DFT results

We ran r2SCAN+SOC on free carriers (electrons) in BaMg2FeH8 (barium magnesium iron hydride) (P-3m1, trigonal) and found that its absolute Seebeck coefficient S(T = 300 K) at doping level N = 1e+18 cm⁻³ is -560 μV/K, its absolute Seebeck coefficient S(T = 300 K) at doping level N = 1e+19 cm⁻³ is -363 μV/K, its absolute Seebeck coefficient S(T = 300 K) at doping level N = 1e+20 cm⁻³ is -176 μV/K and its absolute Seebeck coefficient S(T = 300 K) at doping level N = 1e+21 cm⁻³ is -50 μV/K.

We ran r2SCAN+SOC on CdZn4Te4Se (Imm2) and found that its intrinsic thermopower at 900 K with a scattering rate proportional to the density of states is -766 μV/K.